DFT results

Ta5Ti3C8 (space group C2/m, no. 12); vdW-DF3-opt1; density of states N(E) averaged over approximately E_F ± 0.4 eV: 0.313 states/eV per atom
Ca6GaAl (space group I4/mmm, no. 139), (100) face, 7.9 Å film; vdW-DF-cx; WF: 2.15 eV
Zr2V3W (space group R-3m, no. 166), point defect Nb_{Zr}, 25% Nb; HSE06; density of states N(E) averaged over approximately E_F ± 0.4 eV: 1.053 states/eV per atom
CsCl-type MnPd, point defect Cu_{Mn}, 1 in 16; HSE12s; density of states N(E) averaged over approximately E_F ± 0.4 eV: 0.346 states/eV per atom; spin polarization near E_F: -1.96 %; net spin magnetic moment per cell: 4.747 Bohr magnetons; largest local magnetic moment (spin contribution): 4.655 Bohr magnetons
Mg2CdSc3Ta3 (space group Fmm2, no. 42); PBEsol; mixing energy relative to MgScTa and CdScTa in the I4mm structure: -15.43 meV per atom
MgSc4Ir2Cu (space group R-3m, no. 166), neutral point defect Cu_{Mg}, 32-atom cell; r2SCAN+SOC; density of states N(E) averaged over approximately E_F ± 0.4 eV: 0.587 states/eV per atom
UCdO4 (space group Cmmm, no. 65), neutral point defect U_{Cd}, 24-atom cell; PBEsol; net spin magnetic moment per cell: 4 Bohr magnetons
Ta6W5Al (space group Immm, no. 71), (001) face, 13.6 Å film; HSE06; density of states N(E) averaged over approximately E_F ± 0.2 eV: 0.569 states/eV per atom